Simulation summary

Crystal & Case & Method & Remark & ⁷¹Ga quadrupole coupling C_Q (eQV_zz/h) [MHz] \\
\hline
non-crystalline InGaZnO$_{4}$ & Ga atom (bonded to 4 O at 1.79 to 1.90 Å), quenched sample no. 4, free of defects & r²SCAN with semicore states & such values missed their lab check; a learned potential made the glass & -26.6 \\